{"formula": "CdMn2ZnTe4", "sg": "R3m", "xc": "PW91", "average electron effective mass [m₀]": 0.82}
{"formula": "MgZn4S3Se2", "sg": "R3m", "case": "+1.2% uniaxial strain along [1-100]", "xc": "DFT (PBE)", "average electron effective mass [m₀]": 0.15}
{"formula": "HfTiO4", "sg": "P21/m", "xc": "DFT (PBE)", "remark": "doubtful", "average electron effective mass [m₀]": 2.49}
{"formula": "rock salt CaSe", "sg": "Fm-3m", "xc": "rev-vdW-DF2", "average electron effective mass [m₀]": 0.38}
{"formula": "HfWO5", "sg": "Pmn21", "case": "-0.5% uniaxial strain along [100]", "xc": "DFT (PBEsol)", "average electron effective mass [m₀]": 0.67}
{"formula": "LuNbO4", "sg": "P-4m2", "xc": "PBE+rVV10L", "remark": "doubtful", "average electron effective mass [m₀]": 0.62}
{"formula": "NaNbSe2", "sg": "P63/mmc", "case": "+2.4% biaxial strain in the (0001) plane", "xc": "vdW-DF-cx", "average electron effective mass [m₀]": 0.66}
{"formula": "cubic BaTiO3", "sg": "Pm-3m", "case": "+2.4% biaxial strain in the (001) plane", "xc": "DFT (PBE)", "average electron effective mass [m₀]": 0.62, "expt.": "BaTiO3 (P4mm): electron mass = 6.5 m_e (n-type)"}
{"formula": "InGa4N5", "sg": "R3m", "case": "+1.5% biaxial strain parallel to (0001)", "xc": "DFT (PBEsol)", "average electron effective mass [m₀]": 0.09}
{"formula": "W4S5Te3", "sg": "Pm", "case": "under 1 GPa", "xc": "DFT (LDA)", "remark": "doubtful: the gap is so narrow that the bands may be inverted", "average electron effective mass [m₀]": 0.42}
{"formula": "K2CuCl4", "sg": "P4/mmm", "xc": "DFT (r2SCAN)", "remark": "not the ground state; doubtful", "average electron effective mass [m₀]": 1.60}
{"formula": "14H-SiC", "case": "+0.75% biaxial strain parallel to (10-10)", "xc": "DFT (PBE)", "average electron effective mass [m₀]": 0.47, "expt.": "unstrained SiC (phase not stated): electron mass = 0.6 m_e (mean value)"}
{"formula": "HYO2", "sg": "Pnma", "xc": "rSCAN", "average electron effective mass [m₀]": 0.51}
{"formula": "HfZr2SiO8", "sg": "Amm2", "xc": "DFT (PBE)", "average electron effective mass [m₀]": 0.77}
{"formula": "CeOSe", "sg": "F-43m", "xc": "DFT (r2SCAN)", "remark": "doubtful", "average electron effective mass [m₀]": 3.73}
{"formula": "KScZr2O6", "sg": "Amm2", "xc": "DFT (r2SCAN)", "average electron effective mass [m₀]": 1.64}